Computed values

RPBE predicts that Ba₈Sn₄S₁₅ (#29) has a formation energy per atom of -1.43 eV per atom.
HSEsol gives La₁₀OSe₁₄ (#142) a formation energy per atom of -2.42 eV per atom.
RPBE predicts that BaAg2SnS4 (I222) has a formation energy per atom of -0.75 eV per atom.
vdW-DF2 gives Zr2SnC MAX phase (P63/mmc) a formation energy per atom of -0.64 eV per atom.
r²SCAN0 gives C1b MnNiSb a formation energy per atom of -0.42 eV per atom.
MACE-MPA-0 (a learned potential that was trained on PBE), at its own relaxed structure and not DFT's gives CoP3 (Im-3) a formation energy per atom of -0.49 eV per atom. As measured, it has a formation enthalpy of -65 kcal/mol (298 K).
PBE+D3 predicts that KEuGeS₄ (#4) has a formation energy per atom of -1.19 eV per atom.
HSE06+D3 gives BiCu₃O₂(SeO₃)₂Cl (#59) a formation energy per atom of -0.87 eV per atom.
revPBE+D3 predicts that inverse Heusler Fe2CoSi (F-43m) has a formation energy per atom of -0.48 eV per atom.
vdW-DF-cx predicts that CsCl-type CsI (#221) has a formation energy per atom of -1.62 eV per atom. Measurements on it find a formation enthalpy of -337 kJ/mol (298 K).
PBE predicts that TlTiO(PO₄) (#33) has a formation energy per atom of -2.35 eV per atom.
PBEsol predicts that MgTe₂O₅ (#60) has a formation energy per atom of -1.54 eV per atom.